We ran one-shot HSE06 on r²SCAN+rVV10 orbitals and geometries on an unsupported 8-cation-layer HfO2 (011) slab cleaved from the monoclinic P21/c phase (37 Å² surface cell, 1 H2O added to each of the top and bottom faces) (remark: the same calculation in r2SCAN+rVV10 missed its lab check) and found that its surface energy (mean of both faces, relative to the crystal and free H2O at 0 K) is 0.65 J/m2 and its energy change from the bare film (per H2O taken up, negative if favorable) is -2.237 eV.
We ran PBEsol on r²SCAN+rVV10 geometries on an unsupported 12-cation-layer (001) slab cleaved from ferroelectric o-ZrO2 (Pca21) (polarization along c, per 27 Å² cell: 2 H2O on each side, 1 H⁺ removed from the positive side and added to the negative side) (remark: not checked against measurements) and found that its surface energy (mean of both faces, relative to the crystal and free H2O at 0 K) is -0.28 J/m2, its energy relative to the bulk monoclinic (P21/c) phase and free H2O at 0 K is 13.0 meV per cation and its energy of the crystal that it was cut from relative to the bulk monoclinic (P21/c) phase is 52.3 meV per cation.